{"formula": "SiO2 in the amorphous state", "case": "one Cl2 molecule, passing through a ring of 9 Si and 9 O at one periodic cell's bottleneck, centred 2.17 Å from the nearest atom of the undisturbed structure, closest contact 2.71 Å between Cl of the gas and O of the glass", "xc": "transition-state theory on r²SCAN+rVV10", "remark": "not checked against measurements; a learned potential made the glass; uncertain by an order of magnitude or more; a real film may be far more permeable", "log₁₀ gas permeability in mol·m/(m²·s·Pa), that cell, dilute limit, 200 °C": -29.7, "log₁₀ gas permeability in mol·m/(m²·s·Pa), that cell, dilute limit, 400 °C": -25.7, "log₁₀ gas permeability in mol·m/(m²·s·Pa), that cell, dilute limit, 900 °C": -21.4}